DFT results

Compound  Symmetry  Method  Computed E_g [eV]
ordered LiInSe₁.₅S₀.₅  C2  hybrid DFT (HSE06)  2.7